Calculated properties

C$_{4}$H$_{8}$ClLiO$_{2}$ (space group P2$_{1}$2$_{1}$2$_{1}$)
functional: r2SCAN+rVV10
K/G: 1.89
P-wave velocity V$_{P}$: 4.08 km/s
transverse sound velocity: 2.28 km/s
v$_{m}$: 2.53 km/s
T$_{Debye}$: 358 K
amorphous limit of the lattice thermal conductivity: 1.1 W m-1 K-1